{"formula": "orthorhombic Y3Ge5", "sg": "Fdd2", "xc": "DFT (r2SCAN)", "r2SCAN square-wire resistivity ρ (w = 8 nm, T = 300 K, any SOC correction included) [μΩ cm]": 84.9, "Drude relaxation time at 300 K (r2SCAN, with any spin-orbit correction) [fs]": 5.7, "electrical resistivity due to phonon scattering at 77 K in the Ziman approximation, using r2SCAN with any correction for spin-orbit interaction [μΩ cm]": 23.54, "plasma energy ħω_p (r2SCAN) [eV]": 2.65, "temperature coefficient of the phonon-limited resistivity at 300 K (r2SCAN, with any spin-orbit correction) [% per K]": 0.350, "r2SCAN electrical resistivity anisotropy ratio (max/min, including any SOC correction)": 4.28}